DFT results

[r2SCAN+rVV10] Cmcm TiSi2(021) on Immm RbO(011) (remark: this method failed a lab check: work of separation): work of separation per unit area = 0.50 J m-2
[r2SCAN+rVV10] C2/m Hf2Te(001) on Cmcm InPO4(001) (remark: this method failed a lab check: work of separation): work of separation per unit area = 1.57 J m-2
[r2SCAN+rVV10] P42/mnm Bi2MgO6(100) on P42/mnm SnO2(100): work of separation per unit area = 2.95 J m-2, shortest film–substrate distance = 2.03 Å, potential step due to the interface dipole = -0.36 eV
[r2SCAN+rVV10] Pbam PbZrO3(011) on P-3m1 BaMg2Sb2(10-11): work of separation per unit area = 1.05 J m-2, shortest film–substrate distance = 1.92 Å, potential step due to the interface dipole = 0.33 eV
[r2SCAN+rVV10] R-3c Ga2O3(0001) on Pnma LaBO3(100): work of separation per unit area = 1.73 J m-2, shortest film–substrate distance = 1.92 Å, potential step due to the interface dipole = 0.47 eV
[r2SCAN+rVV10] C49-type TiSi2(111)/TiAl(101) interface (remark: this method failed its lab check): interface separation energy = 3.22 J m-2, work of adhesion (capped at twice the metal surface energy) = 3.22 J m-2, Young's contact angle = 55 °
[r2SCAN+rVV10] Fm-3m ScSb(100) on P63/mmc InSe(0001) (remark: this method failed a lab check: work of separation): work of separation per unit area = 0.27 J m-2
[r2SCAN+rVV10] C2/m TiO(20-1) on R-3m PdCoO2(01-12): work of separation per unit area = 3.10 J m-2, shortest film–substrate distance = 2.04 Å, contact potential difference (CPD) = -2.18 eV
[r2SCAN+rVV10] P-31m Ta2N(0001) on Fd-3m YIr2(111): work of separation per unit area = 4.67 J m-2, shortest film–substrate distance = 2.59 Å, contact potential difference (CPD) = 1.38 eV
[r2SCAN+rVV10] P6/mmm SrPd5(0001) on P63/mmc MoS2(0001) (remark: this method failed a lab check: work of separation): work of separation per unit area = 1.74 J m-2
[r2SCAN+rVV10] P4/mmm FeNi(100) on Pn-3m Cu2O(110) (remark: this method failed a lab check: work of separation): work of separation per unit area = 2.57 J m-2
[r2SCAN+rVV10] I4/mmm Sm2O2Te(103) on P-4m2 AlInAs2(100) [zincblende (110)]: work of separation per unit area = 0.95 J m-2, shortest film–substrate distance = 1.82 Å, potential step due to the interface dipole = -1.62 eV
[r2SCAN+rVV10] Co(0001) on ZrO2(110) (polar orthorhombic hafnia structure) (remark: this method failed a lab check: a work of adhesion's change between two substrates): interface separation energy = 1.68 J m-2, work of adhesion (capped at twice the metal surface energy) = 1.68 J m-2, Young's contact angle = 110 °; vs experiment: Co on ZrO2: work of adhesion 1.26 J/m² (liquid metal, in Ar + H2, sessile drop contact angle)
[r2SCAN+rVV10] Fm-3m Pt(100) on Fm-3m RbF(100) (remark: this method failed a lab check: work of separation): work of separation per unit area = 0.38 J m-2
[r2SCAN+rVV10] R-3m LiPb(01-12) on Pm-3n V3Ge(100): work of separation per unit area = 2.09 J m-2, shortest film–substrate distance = 2.55 Å, contact potential difference (CPD) = -0.37 eV
[r2SCAN+rVV10] P63mc ZnO(0001)A on Fdd2 Ba3P4(110): work of separation per unit area = 2.00 J m-2, shortest film–substrate distance = 2.36 Å, potential step due to the interface dipole = 1.48 eV
[r2SCAN+rVV10] P-4m2 InGaSb2(100) [zincblende (110)] on Fd-3m ZnAl2O4(110): work of separation per unit area = 0.81 J m-2, shortest film–substrate distance = 1.88 Å, potential step due to the interface dipole = -0.41 eV
[r2SCAN+rVV10] R3m MoS2(0001) on F-43m ZnSe(110): work of separation per unit area = 0.24 J m-2, shortest film–substrate distance = 3.44 Å, potential step due to the interface dipole = 0.05 eV
[r2SCAN+rVV10] Fd-3m La2Hf2O7(110) on Pm-3m PbTiO3(110): work of separation per unit area = 0.98 J m-2, shortest film–substrate distance = 2.08 Å, potential step due to the interface dipole = 0.41 eV
[r2SCAN+rVV10] C2/m Pt3Si(11-1) on C2/c Pd5B2(100): work of separation per unit area = 3.47 J m-2, shortest film–substrate distance = 2.10 Å, contact potential difference (CPD) = 0.50 eV
[r2SCAN+rVV10] Cmcm ZrSi2(010) on Pm-3m YPd3(100): work of separation per unit area = 4.50 J m-2, shortest film–substrate distance = 2.36 Å, contact potential difference (CPD) = 0.61 eV
[r2SCAN+rVV10] PtSi(210)/Mo(110) interface (remark: this method failed its lab check): interface separation energy = 3.64 J m-2, work of adhesion (capped at twice the metal surface energy) = 3.64 J m-2, Young's contact angle = 85 °
[r2SCAN+rVV10] Cmcm SrSn(001) on Ia-3 La2O3(110) (remark: this method failed a lab check: work of separation): work of separation per unit area = 0.79 J m-2
[r2SCAN+rVV10] P42/mnm SnO2(100) on Pnma SnSe(100): work of separation per unit area = 0.40 J m-2, shortest film–substrate distance = 2.58 Å, potential step due to the interface dipole = 1.05 eV
[r2SCAN+rVV10] P42/mnm IrO2(110) on R-3m PdCoO2(01-15): work of separation per unit area = 1.97 J m-2, shortest film–substrate distance = 1.93 Å, contact potential difference (CPD) = 1.72 eV
[r2SCAN+rVV10] R3m InSe(0001) on P-3m1 CaZn2P2(0001): work of separation per unit area = 0.45 J m-2, shortest film–substrate distance = 2.77 Å, potential step due to the interface dipole = -0.58 eV
[r2SCAN+rVV10] Cmcm ScGe(010) on F-43m AlAs(110) (remark: this method failed a lab check: work of separation): work of separation per unit area = 1.38 J m-2
[r2SCAN+rVV10] I-43d Cu15Si4(100) on Cmcm CaTi2O4(001): work of separation per unit area = 1.76 J m-2, shortest film–substrate distance = 2.03 Å, contact potential difference (CPD) = 2.02 eV
[r2SCAN+rVV10] P4/nmm LaCuOS(101) on P-3m1 SrMg2Sb2(0001): work of separation per unit area = 0.94 J m-2, shortest film–substrate distance = 2.00 Å, potential step due to the interface dipole = -0.18 eV
[r2SCAN+rVV10] R-3m RbPrSe2(10-11) on F-43m CdS(110): work of separation per unit area = 0.44 J m-2, shortest film–substrate distance = 2.63 Å, potential step due to the interface dipole = -1.41 eV
[r2SCAN+rVV10] Pnma Ru2Si(001) on P63/mmc Tb(10-10): work of separation per unit area = 3.92 J m-2, shortest film–substrate distance = 2.62 Å, contact potential difference (CPD) = 1.33 eV
[r2SCAN+rVV10] P21/m Nb2Se3(10-1) on Fm-3m PbTe(100) (remark: this method failed a lab check: work of separation): work of separation per unit area = 0.41 J m-2